We ran r2SCAN meta-GGA on Na_Ga in alpha-gallium oxide (R-3c) (in the q = -2 charge state) and found that its on-site force constant of Na (softest direction) is 7.6 eV/Å², its on-site force constant of Na (intermediate direction) is 11.1 eV/Å² and its on-site force constant of Na (stiffest direction) is 11.1 eV/Å².